{"formula": "ordered ZnSe0.5S0.5", "sg": "P-4m2", "xc": "LDA", "remark": "doubtful: it includes the strain energy of another functional's geometry", "alloy formation enthalpy from the F-43m parent compounds ZnSe and ZnS [meV per atom]": 10.03}